SnTiSSe3 [Pm] by r2SCAN-L -> density of states within about 0.2 eV of the Fermi energy 0.235 states/eV per atom
YLuCd2P2O2 [P2/m] by DFT-HSE06 -> strong-absorption onset (α = 10 μm⁻¹) 3.233 eV, power reflection coefficient at 589 nm 25.68 %, optical constant n at 589 nm 3.055, extinction coefficient κ (λ = 589 nm) 0.016, optical constant n at 193 nm 1.437, extinction coefficient κ (λ = 193 nm) 2.267
stannite-type Cu2ZnGeTe4 by DFT-r2SCAN -> formation energy from the elements -0.2 eV/atom
fergusonite lanthanum orthoniobate, +2.25% shear, axes [100] and [010] by DFT-HSE06 -> me* 1.14 mₑ